{"formula": "tungsten aluminum nitride WAlN₂", "sg": "P3m1", "case": "(0001) biaxial strain, ε = -1.5%", "xc": "SevenNet-0 (machine-learned potential)", "cell volume per atom [Å³/atom]": 11.4}